Computed values

CaRhAl<sub>11</sub> (P-1, #2), neutral Al-site vacancy (VAl) (next to 12 Al, 1 Ca and 1 Rh), 26-atom cell; r2SCAN+SOC; mean density of states in a window of roughly ±0.4 eV centred on E<sub>F</sub> 0.353 states/eV per atom
Pt2GeSi (P21/m); r²SCAN; mean density of states in a window of roughly ±0.4 eV centred on E<sub>F</sub> 0.252 states/eV per atom
HfIrRh<sub>2</sub> (P4/mmm, #123), neutral Hf-site vacancy (VHf), 32-atom cell; HSE; mean density of states in a window of roughly ±0.4 eV centred on E<sub>F</sub> 0.638 states/eV per atom
Ni<sub>2</sub>ZnAl<sub>2</sub> (P4/mbm, #127), neutral Al-on-Ni antisite (AlNi), 30-atom cell; BLYP; mean density of states in a window of roughly ±0.4 eV centred on E<sub>F</sub> 0.259 states/eV per atom
Ti2IrPdCu2Al2 (P-4m2), Fe substituting for Pd, 1 in 4; HSE; mean density of states in a window of roughly ±0.4 eV centred on E<sub>F</sub> 0.458 states/eV per atom
TiAuIn2 (P4/mmm), Al substituting for In, 1 in 16; HISS; mean density of states in a window of roughly ±0.4 eV centred on E<sub>F</sub> 0.444 states/eV per atom
NbPt<sub>12</sub>Al<sub>3</sub> (P4/mmm, #123), neutral Al-site vacancy (VAl) (site 1 of 2), 32-atom cell; GGA-PBEsol; mean density of states in a window of roughly ±0.4 eV centred on E<sub>F</sub> 0.558 states/eV per atom
Ti<sub>2</sub>WNb<sub>2</sub>C<sub>5</sub> (R3m, #160), Sn substitutional on Nb (SnNb) (site 2 of 2), 1 in 8; GGA-PBEsol (remark: doubtful: the cells may differ in a second way, such as a distortion that only some of them made, so their differences needn't come from the stated change); mean density of states in a window of roughly ±0.4 eV centred on E<sub>F</sub> 0.311 states/eV per atom
Sr<sub>8</sub>MgIn<sub>2</sub> (Immm, #71), Sn substitutional on In (SnIn), 1 in 6; N12; mean density of states in a window of roughly ±0.4 eV centred on E<sub>F</sub> 0.912 states/eV per atom
Mg<sub>3</sub>ZnAl<sub>3</sub> (P6<sub>3</sub>/m, #176), Hg substitutional on Al (HgAl), 1 in 12; r2SCAN+SOC (remark: doubtful); mean density of states in a window of roughly ±0.4 eV centred on E<sub>F</sub> 0.336 states/eV per atom
IrCoGe2Si2 (C2/m); r²SCAN; mean density of states in a window of roughly ±0.4 eV centred on E<sub>F</sub> 0.345 states/eV per atom
RuSn<sub>2</sub> (I4/mcm, #140); LAK; mean density of states in a window of roughly ±0.4 eV centred on E<sub>F</sub> 0.593 states/eV per atom
Ti<sub>4</sub>WIn<sub>3</sub> (P4/mmm, #123), neutral W-site vacancy (VW), 32-atom cell; r2SCAN+SOC; mean density of states in a window of roughly ±0.4 eV centred on E<sub>F</sub> 0.772 states/eV per atom
Mo<sub>2</sub>Si<sub>5</sub>C<sub>7</sub> (R3m, #160), In substitutional on Mo (InMo) (site 2 of 2), 25% In; r2SCAN+SOC; mean density of states in a window of roughly ±0.4 eV centred on E<sub>F</sub> 0.208 states/eV per atom
LaZrPd<sub>6</sub> (P4/mmm, #123), neutral Pd-site vacancy (VPd) (next to 8 Pd and 4 Zr), 32-atom cell; r2SCAN+SOC; mean density of states in a window of roughly ±0.4 eV centred on E<sub>F</sub> 0.187 states/eV per atom
NpIr<sub>2</sub>Si<sub>2</sub> (P4/nmm, #129), neutral Ir-site vacancy (VIr) (5-fold site), 40-atom cell; r²SCAN (remark: not the ground state); mean density of states in a window of roughly ±0.4 eV centred on E<sub>F</sub> 0.712 states/eV per atom; spin polarization near the Fermi level 39.49 %; net spin magnetic moment per cell 29.92 μ_B; largest local magnetic moment (spin contribution) 3.670 μ_B
CuAl<sub>3</sub> (R-3m, #166); HSE; mean density of states in a window of roughly ±0.4 eV centred on E<sub>F</sub> 0.334 states/eV per atom
Ti<sub>3</sub>Se<sub>5</sub> (P-1, #2), neutral Ti-site vacancy (VTi) (site 3 of 4), 32-atom cell; GGA-PBEsol; mean density of states in a window of roughly ±0.4 eV centred on E<sub>F</sub> 0.508 states/eV per atom
Y<sub>3</sub>IrPd<sub>2</sub>Al<sub>3</sub> (P31m, #157); r2SCAN-L; mean density of states in a window of roughly ±0.4 eV centred on E<sub>F</sub> 0.695 states/eV per atom
LaZnIn (P63mc), Ag substituting for In, 1 in 8; GGA-PBEsol; mean density of states in a window of roughly ±0.4 eV centred on E<sub>F</sub> 0.595 states/eV per atom
Au<sub>4</sub>CuInSn<sub>6</sub> (P1, #1); r²SCAN; mean density of states in a window of roughly ±0.4 eV centred on E<sub>F</sub> 0.370 states/eV per atom
YSi2 (P6/mmm), Ca substituting for Y, 1 in 8; r²SCAN; mean density of states in a window of roughly ±0.4 eV centred on E<sub>F</sub> 0.505 states/eV per atom
FePt4PdP (P4/mmm), neutral Pt-on-Pd antisite, 28-atom cell; GAM (remark: not the ground state); mean density of states in a window of roughly ±0.4 eV centred on E<sub>F</sub> 0.610 states/eV per atom; spin polarization near the Fermi level -60.06 %; net spin magnetic moment per cell 18.52 μ_B; largest local magnetic moment (spin contribution) 3.524 μ_B
Y<sub>2</sub>Pt<sub>3</sub>AlGe<sub>4</sub> (P-4m2, #115), Si substitutional on Ge (SiGe) (site 3 of 3), 1 in 16; HSE; mean density of states in a window of roughly ±0.4 eV centred on E<sub>F</sub> 0.204 states/eV per atom